DFT results

| crystal | space group | case | functional | remark | result |
|---|---|---|---|---|---|
| In₇Pd₃ | #229 | Bi(Pd) defect, sublattice concentration 1/12 | HSE | doubtful | substitution energy E_sub 3.13 eV |
| Fe₃Mn₂Ge₃ | #166 | - | PBEsol+DMFT | - | largest paramagnetic-state d-shell local moment at long times 2.748 μ_B; largest instantaneous d-electron local moment 3.070 μ_B |
| Ni₅Ta | #65 | - | HSE | - | electronic density of states near the Fermi level (within about 0.4 eV) 0.472 states/eV per atom |
| HgAg₂SiS₂Se₂ | #5 | Te(Se) defect, sublattice concentration 1/8 | HSE | doubtful: it includes the strain energy of another functional's geometry | substitution energy E_sub 0.45 eV |
| Ba4GeBr4 | C2/m | - | GGA-PBEsol | without LO-TO splitting | highest optical phonon frequency at Γ 144 cm-1 |
| Ti3Sb | I4/mmm | neutral O interstitial, 36-atom cell, Ti-rich | r²SCAN | - | defect formation enthalpy ΔHf -5.04 eV |
| Cd3Hg4ZnS8 | Pm | Ga substituting for Cd (site 3 of 3), 1 in 6 | GGA-PBEsol | - | substitution energy E_sub 0.60 eV |
| PtCo₃La₂As₄ | #115 | Co(As)× defect (site 2 of 3), relative to the pure elements, supercell of 30 atoms | GGA-PBEsol | - | defect formation enthalpy ΔHf 2.06 eV |
| AlCu₂AuS₄ | #121 | Cd(Al) defect, sublattice concentration 1/4 | PET-OMAD-S (machine-learned potential) | - | substitution energy E_sub 1.94 eV |
| Hf₅Te₈ | #12 | Bᵢ× defect, supercell of 26 atoms | N12-SX | - | electronic density of states near the Fermi level (within about 0.4 eV) 0.317 states/eV per atom |
| β-PbO₂ | #136 | (001) surface, film thickness 3.4 Å | GGA-PBEsol | - | surface energy 0.82 J m-2 |
| KSnFI2 | P21/m | sheet, 1 layer | HSE06+D3 | - | calculated energy band gap 3.42 eV |
| Co₅MnTi₄ | #123 | - | GGA-PBEsol | - | V/N 12.4 Å³ per atom |
| TiNi | #11 | (001) surface, film thickness 4.6 Å | LDA | - | electronic density of states near the Fermi level (within about 0.2 eV) 1.201 states/eV per atom |
| Ag5Al | Pmmn | - | optPBE-vdW | doubtful | electronic density of states near the Fermi level (within about 0.4 eV) 0.309 states/eV per atom |
| GaTiHfSi₂ | #8 | - | GGA-PBEsol | - | V/N 15.7 Å³ per atom |